When monoclinic Al10Ga2C3 [C2] is calculated with DFT-PBE, the mean nearest-neighbor distance dNN(Ga) is 2.435 Å and the mean nearest-neighbor distance dNN(Al) is 2.240 Å.